Simulation summary

* TaNb6In [Pm-3], neutral Ta vacancy, 32-atom cell, from the pure elements: DFT-r2SCAN defect formation energy 3.47 eV
* AuPd4Zn5 [#123], Zn_Au^{×} center, 40-atom simulation cell, with respect to the elemental phases: N12 (remark: doubtful: it includes the strain energy of another functional's geometry) defect formation energy 0.28 eV
* AlB2-type Si2Th, (11-20) surface plane, 12.3 Å slab: DFT-r2SCAN work function 3.65 eV
* BaRh2Sb [R-3m], Ge substituting for Sb, 1 in 8: DFT-PBEsol density of states within about 0.4 eV of the Fermi level 0.511 states/eV per atom
* Hf2O11Pb4SeTi2 [#1], pair in the far arrangement: DFT-PBEsol (remark: doubtful: the reference from which the result counts may be unsound) interaction energy of the pair (negative for attraction) 0.275 eV
* HoRu2Si2 [I4/mmm], (100) surface, 4.1 Å film: DFT-HSE06 (remark: doubtful: it includes the strain energy of another functional's geometry) surface energy 2.42 J/m2
* MgTaTi [#129], (110) surface plane, 4.6 Å slab: r2SCAN+SOC density of states within about 0.2 eV of the Fermi level 1.521 states/eV per atom
* Hf5MnRh4 [#123], (110) surface plane, 6.8 Å slab: DFT-r2SCAN largest spin moment on one atom 3.659 μB
* TaCo2Al [Fm-3m], Pb substituting for Al, 1 in 8: PBEsol+DMFT largest lasting moment of a d shell in the paramagnet 0.497 μB, largest instantaneous moment of a d shell 1.460 μB
* In4PdPt2, (10-11)-cut slab, around 7 Å in thickness, indices relative to the ordered structure's axes, outermost In exchanged for Ga: DFT-PBEsol calculated band gap 0.00 eV
* B2 AlNi [#221], vanadium substitutional on Al, 1 out of 16: DFT-PBEsol substitution energy 1.36 eV
* Sb2Sc3Zr [#115]: DFT-HSE06 density of states within about 0.4 eV of the Fermi level 0.544 states/eV per atom
* Au4Pd3 [#71]: MACE-MPA-0 (machine-learned potential) bulk modulus 142 GPa
* CaS5Sn2 [#59], 2D form, N = 2 layers: N12 hole mass (harmonic mean over directions) 0.761 m_e
* NaIn2BiI6 [R3], neutral I vacancy (site 1 of 2), 30-atom cell, from the pure elements: DFT-HSE06 defect formation energy 1.84 eV
* Cr3Fe5Mn3Si5 [#160]: DFT-r2SCAN (remark: doubtful) net moment 0.19 μB/atom